Os2Al3 (space group I4/mmm, tetragonal), freestanding 1.32 nm thick membrane with (110) surface orientation, made, 6 atomic layers, 300 K, current along [1-1-1]
functional: PBEsol + non-self-consistent spin-orbit coupling on rescaled r²SCAN geometries
remark: not checked against measurements
ballistic-limit G/W: 5.27 G₀/nm
ballistic conductance per unit cross-sectional area: 0.310 ×10¹⁵ S/m²
ballistic G/A as a fraction of the bulk value: 1.07
conductivity relative to bulk at the same constant relaxation time: 0.637

MoP (molybdenum monophosphide) (space group P-6m2, hexagonal), freestanding 1.13 nm thick membrane with (11-20) surface orientation, made, 7 atomic layers, with 5.6 F atoms/nm² adsorbed in an ordered layer on the top face, 300 K, current along [0001]
functional: PBEsol + non-self-consistent spin-orbit coupling on rescaled r²SCAN geometries
remark: not checked against measurements; functionals differ widely on its moments
ballistic-limit G/W: 8.26 G₀/nm
ballistic conductance per unit cross-sectional area: 0.569 ×10¹⁵ S/m²
ballistic G/A as a fraction of the bulk value: 0.751
conductivity relative to bulk at the same constant relaxation time: 0.390
ballistic conductance normalised by that of the bare film for the same transport direction: 1.31

SiBrI2* → SiBrI* + I* step on a HfSi(210) slab
functional: non-spin-polarized r²SCAN+rVV10//rev-vdW-DF2
remark: the same calculation in rev-vdW-DF2 missed its lab check; these minima needn't be the lowest
forward barrier height from the neighboring reactant-side minimum to the saddle point: 0.070 eV
reverse barrier from the local minimum just after the transition state: 0.208 eV

H(ads) on Mo(321) predosed with Br to 7.2 atoms per nm², 1.11 nm² cell
functional: r²SCAN+rVV10//rev-vdW-DF2
remark: the same calculation in rev-vdW-DF2 missed its lab check on clean surfaces
formation energy E_f with respect to gaseous H2: -0.86 eV
ΔΔE_ads vs. clean surface (positive = weaker binding): 0.04 eV

an extra Pt atom in amorphous Al2O3, charge 0, mean over cells' lowest sites
functional: DD-PBE0 on r²SCAN geometries
remark: not checked against measurements; a learned potential made the glass
solution energy relative to a free Pt atom: -2.29 eV

a Ti vacancy in a stack of amorphous HfO2 between TiN(001) electrodes with 5.2 more O per nm², 4.3 Å inside the electrode from interface 1, at a site bonded to 6 N, 8.6×10¹³ per cm²
functional: HSE
remark: one site in one model; only its sign was checked against measurements
shift of the metal/oxide barrier for electrons (positive toward higher effective work function): 0.05 eV

MgZn7Se8 (space group F-43m, cubic), tantalum substituting for magnesium, an ordered alloy
functional: HSE
remark: a further charge may be stable
max. stable charge state q: 3 e
lowest thermodynamically stable charge state: 0.00 e

gaseous Fe(tmeda)(hfac)2, from the crystal with space group C2/c, 2 formula units per primitive cell
functional: rev-vdW-DF2
lowest harmonic vibrational wavenumber: 7 cm-1

layered hexagonal Zn0.67Mg0.33O with Hf donors on 4.17% of the cation sublattice and compensating metal-site vacancies on 4.17% of it, flat layers imposed, stress-free, one quasi-random Zn28Mg16Hf2O48 cell
functional: r²SCAN+rVV10
O effective coordination number: 4.4
average bond length of O: 2.027 Å

gaseous PdCp2⁺, doublet, cation of: bis(cyclopentadienyl)palladium
functional: ωB97X-D3(BJ)
remark: a structure keeps a stray imaginary mode
minimum center–ligand bond length r(Pd–C): 2.211 Å
center-to-ligand d_max(Pd–C): 2.290 Å
angle at Pd between the Cp ring centers: 180 °

theta-aluminium oxide, vacancy–hafnium defect pair (Va(O)–Hf(Al)), charge 0, spin 1/2, on the Al site with 6 O at a mean 1.93 Å and the O site with 3 Al at a mean 1.79 Å, about Cs symmetry, nucleus: Al with 4 O at 1.74 to 1.80 Å, 5.07 Å from the atom with the most spin, mean of 2 alike
functional: PBEsol on HSE06 geometries
remark: the isotropic part lacks core polarization
isotropic ²⁷Al HFCC: 16.4 MHz
²⁷Al dipolar hyperfine coupling b (A_∥ = a_iso + 2b): 1.08 MHz

H at an interstitial site in amorphous In-Ge oxide (In:Ge = 5:1 at. ratio), 155-atom sample no. 3
functional: HSE06 (relaxed in HSE06) + transition-state theory with r²SCAN prefactors
remark: a learned potential made the glass; the activation energy is too high, to judge by measurements on In-Ga-Zn oxides
activation energy of the defect diffusion coefficient, charge +1, 100–400 °C: 1.24 eV
log10 of the Arrhenius prefactor of the diffusivity in cm²/s for charge +1 between 100 and 400 °C: -0.8